Computed values

gamma-Nb5Si3, Ga_{Si}, 1 out of 12
functional: r²SCAN
remark: doubtful: the cells may differ in a second way, such as a distortion that only some of them made, so their differences needn't come from the stated change
⟨d_NN⟩ (dopant site, 11-fold coordination): 2.830 angstrom